Calculated properties

the gas-phase dissociative ionization e⁻ + InPhCl2 → InPhCl + Cl⁺ + 2 e⁻ was studied in B2GP-PLYP-D3(BJ)//ωB97X-D3(BJ) (remark: not checked against measurements), where its thermochemical reaction threshold ΔE(0 K) equals 16.79 eV. the gas-phase dissociative ionization e⁻ + AcOEt → OAc⁺ (rearranged) + C2H5 + 2 e⁻ (parent molecule: ethyl acetate) was studied in r2SCAN-D4//ωB97X-D3(BJ), where its thermochemical reaction threshold ΔE(0 K) equals 11.26 eV. Within PBE0-D3(BJ)//ωB97X-D3(BJ), dissociative ionization of gaseous PI2 into PI + I⁺ + 2 e⁻ by electron impact (remark: not checked against measurements) is found to have a thermochemical reaction threshold ΔE(0 K) of 12.48 eV. Within PBE0-D3(BJ)//ωB97X-D3(BJ), the gas-phase dissociative electron attachment e⁻ + PtHMe3 → PtMe3 + H⁻ (remark: not checked against measurements) is found to have a thermochemical reaction threshold ΔE(0 K) of 1.66 eV. Within ωB97M-V//ωB97X-D3(BJ), the gas-phase dissociative ionization e⁻ + SnCl3(NMe2) → SnCl3⁺ + NMe2 + 2 e⁻ (remark: not checked against measurements) is found to have a thermochemical reaction threshold ΔE(0 K) of 11.15 eV. Within B2GP-PLYP-D3(BJ)//ωB97X-D3(BJ), the gas-phase dissociative ionization e⁻ + AlMe(OH) → Al(OH)⁺ + CH3 + 2 e⁻ (remark: not checked against measurements) is found to have a thermochemical reaction threshold ΔE(0 K) of 10.25 eV. Within B2GP-PLYP-D3(BJ)//ωB97X-D3(BJ), the process e⁻ + TiCl(NH2)2 → TiCl(NH2)⁻ + NH2 (DEA, gas phase) (remark: not checked against measurements; spin-contaminated) is found to have a thermochemical reaction threshold ΔE(0 K) of 3.35 eV. Within B2GP-PLYP-D3(BJ)//ωB97X-D3(BJ), the gas-phase dissociative electron attachment e⁻ + RuO2H → Ru(O)H + O⁻ (remark: not checked against measurements) is found to have a thermochemical reaction threshold ΔE(0 K) of 4.16 eV.